{"formula": "In3Sr7O2", "sg": "P2/m, no. 10", "case": "substitutional Bi on the In site (next to 2 In and 10 Sr), substitution level 1/6", "xc": "SCAN+rVV10", "remark": "doubtful: it includes the strain energy of another functional's geometry", "substitution energy [eV]": -0.57}
{"formula": "La4GeSb", "sg": "P21/m", "case": "(100) surface, 12.2 Å film", "xc": "r2SCAN+SOC", "density of states within about 0.2 eV of the Fermi level [states/eV per atom]": 0.831}
{"formula": "Na9Ta2VTe12", "sg": "P3m1", "xc": "GGA-PBEsol", "hole mass (harmonic mean over directions) [m_e]": 0.344}
{"formula": "Ti2Pd2GaBi", "sg": "I-42d", "case": "(110) surface, 6.5 Å film", "xc": "PBEsol+DMFT", "largest lasting moment of a d shell in the paramagnet [μB]": 0.834, "largest instantaneous moment of a d shell [μB]": 1.800, "mass enhancement of the quasiparticles": 1.448}
{"formula": "Cd4OF6", "sg": "P42/nmc", "case": "neutral Cd vacancy, 44-atom cell, from the pure elements", "xc": "HSE", "remark": "doubtful: it includes the strain energy of another functional's geometry", "formation energy [eV]": 6.87}
{"formula": "Sn2GeS2Se4", "sg": "C2/m", "case": "V substituting for Sn, 1 in 6", "xc": "HSE06+D3(BJ)", "calculated widest gap near the Fermi level [eV]": 0.470, "calculated gap between filled and empty levels [eV]": 0.000}
{"formula": "GaNiMo6", "sg": "Pm-3, no. 200", "xc": "r²SCAN", "volume [Å³/atom]": 14.8}
{"formula": "Hf4O", "sg": "R-3, no. 148", "case": "neutral Hf vacancy defect (13-fold site), O-rich limit, 30-atom supercell", "xc": "r²SCAN", "remark": "doubtful", "formation energy [eV]": 1.63}
{"formula": "Zr2FeAl3", "sg": "R-3m", "case": "neutral Zr-on-Fe antisite, 24-atom cell", "xc": "HSE", "remark": "doubtful", "spin polarisation near the Fermi level [%]": -18.34, "net spin moment of the cell [μB]": 11.84}
{"formula": "InAl4PSb4", "sg": "I-4", "case": "(100) surface, 9.6 Å film", "xc": "HSE", "calculated smallest direct gap [eV]": 1.079}
{"formula": "Cu2InO4", "sg": "I41/a", "case": "neutral In-on-Cu antisite, 28-atom cell", "xc": "HSE", "net spin moment of the cell [μB]": 3.999, "largest spin moment on one atom [μB]": 0.656}
{"formula": "La2YLuO4Te2", "sg": "Amm2", "xc": "r²SCAN", "volume [Å³/atom]": 20.5}
{"formula": "perovskite-type Rh3TbB", "case": "neutral Tb vacancy defect, 35-atom host supercell, chemical potentials taken from the elemental phases", "xc": "GGA-PBEsol", "formation energy [eV]": 6.17}
{"formula": "(010)-oriented AlGa3N4 surface", "sg": "Cm, no. 8", "case": "6.3-Å-thick slab", "xc": "PET-OMat-S (machine-learned potential)", "surface energy [J/m2]": 1.79}
{"formula": "InPt4Sc3", "sg": "R-3m, no. 166", "xc": "GGA-PBEsol", "lowest optical phonon at the zone centre (negative if imaginary) [cm⁻¹]": 41.12}
{"formula": "alpha-cristobalite germanium dioxide", "sg": "P4_12_12, no. 92", "case": "substitutional H on the O site, substitution level 1/16", "xc": "HSE", "calculated widest gap near the Fermi level [eV]": 2.287, "calculated gap between filled and empty levels [eV]": 2.245, "net spin moment of the cell [μB]": 1, "largest spin moment on one atom [μB]": 0.144, "observed": "undoped GeO2 (rutile, P42/mnm): band gap 4.68 eV"}
{"formula": "In2ZnBa5", "case": "slab model of the (010) surface, about 7 Å thick, orientation given in the ordered crystal's axes, with strontium in place of the outermost barium", "xc": "HSE", "work function [eV]": 2.53}
{"formula": "SnHf2S3Se3", "sg": "P3m1, no. 156", "xc": "r2SCAN+D3(BJ)", "lattice constant a [Å]": 3.702, "lattice constant c [Å]": 18.18}
{"formula": "Ni2TiHf", "sg": "P2_1/m, no. 11", "xc": "r2SCAN+rVV10", "density of states within about 0.2 eV of the Fermi level [states/eV per atom]": 0.601}
{"formula": "ZrYN2", "sg": "P4/mmm, no. 123", "xc": "HSE", "density of states within about 0.4 eV of the Fermi level [states/eV per atom]": 0.201}
{"formula": "Zr2Al3", "sg": "Fdd2", "case": "(100) surface, 7.2 Å film", "xc": "EAM (force field)", "surface energy [J/m2]": 1.05}
{"formula": "aluminum tetraoxycarbide (Al4CO4)", "sg": "Cmc2_1, no. 36", "case": "substitutional Pt on the Al site (site 1 of 3), substitution level 1/24", "xc": "GW (G0W0 from HSE06)", "remark": "doubtful", "calculated widest gap near the Fermi level [eV]": 2.860}
{"formula": "eulytine-type bismuth germanate", "case": "substitutional Mg on the Ge site, substitution level 1/6", "xc": "r2SCAN+D3(BJ)-ATM", "calculated widest gap near the Fermi level [eV]": 3.668, "calculated gap between filled and empty levels [eV]": 0.211, "observed": "undoped Bi4Ge3O12 (eulytite, I-43d): band gap 4.1 eV (298 K, approximate)"}
{"formula": "AgIn2PSe2", "sg": "I-4m2", "case": "Bi substituting for Se, 1 in 10", "xc": "r²SCAN", "calculated gap between filled and empty levels [eV]": 0.122}
{"formula": "V5Ba5O14", "sg": "P-3m1, no. 164", "case": "substitutional Bi on the vanadium site (site 2 of 3), substitution level 1/5", "xc": "r²SCAN", "mean distance from the doped site to its 6 nearest neighbours [Å]": 2.955, "change in volume per atom [%]": 16.11}
{"formula": "Y2CS", "sg": "R-3m, no. 166", "case": "neutral C vacancy defect, 28-atom host supercell, chemical potentials taken from the elemental phases", "xc": "HSE", "remark": "doubtful: it includes the strain energy of another functional's geometry", "formation energy [eV]": 0.97}
{"formula": "PtSn2NbS8", "sg": "P2/m, no. 10", "case": "two-dimensional crystal, 1-layer slab", "xc": "r2SCAN+D3(BJ)+SOC", "remark": "doubtful", "density of states within about 0.2 eV of the Fermi level [states/eV per atom]": 0.289}
{"formula": "Cu3Ni7", "sg": "C2/m, no. 12", "xc": "r²SCAN", "density of states within about 0.2 eV of the Fermi level [states/eV per atom]": 0.876, "spin polarisation near the Fermi level [%]": -64.94, "largest spin moment on one atom [μB]": 0.666}
{"formula": "AlHgNb4C2", "sg": "Amm2, no. 38", "xc": "r²SCAN", "density of states within about 0.4 eV of the Fermi level [states/eV per atom]": 0.403}
{"formula": "(100)-oriented AlZn2CaSi surface", "sg": "I-4m2, no. 119", "case": "10.0-Å-thick slab", "xc": "rev-vdW-DF2", "work function [eV]": 4.03}
{"formula": "(110)-oriented MoCsO3 surface", "sg": "P2_1/m, no. 11", "case": "8.0-Å-thick slab", "xc": "BLYP", "surface energy [J/m2]": 0.26}
{"formula": "Pb4Se3Te", "sg": "P4/mmm, no. 123", "case": "substitutional P on the Te site, substitution level 1/4", "xc": "r²SCAN", "lattice constant a [Å]": 4.394, "lattice constant c [Å]": 12.48, "mean distance from the doped site to its 6 nearest neighbours [Å]": 2.950, "change in volume per atom [%]": -2.591}